crystal; symmetry; case; functional; remark; energy relative to the ordered I-42m structure [meV per atom]
tetragonal SnCdCu2Te4; I-4; -; PET-OMAD-S (machine-learned potential); -; 3.450
tetragonal HgK2SiTe4; P4/nbm; 100% unlike-species pairs, P-42m ordering; DFT-LDA; doubtful: it includes the strain energy of another functional's geometry; 12.50
MgCu2GeTe4; Amm2; -; PBEsol+D3(BJ); doubtful: it includes the strain energy of another functional's geometry; 47.37
orthorhombic Bi4Pt4Zr2Hf; Aem2; -; r2SCAN meta-GGA; -; 4.405